DFT results

r2SCAN+U predicts that NiCr3(PO4)4 in Pm, no. 6 has a shear modulus of 65.1 GPa, a Young's modulus of 155 GPa, a Poisson's ratio σ of 0.19, a crystal density of 3.82 g/cm^3, a B of 84.2 GPa and an A^U of 0.12.

r2SCAN+rVV10 gives Y6BiAs3Se2 in C2/m, no. 12 a volume of 25.3 Å^3/atom.

r2SCAN+U gives Cs3UI2Cl6 in C2/m, no. 12 a net spin moment of 0.08 μB per atom.

r2SCAN meta-GGA gives gallium(III) arsenide an occupied As 4p band center relative to the valence band maximum of -3.07 eV.